First-principles data

When TaNbAsP [Imm2] is calculated with revPBE (remark: doubtful), the average Fermi velocity is 3.224 10⁵ m/s.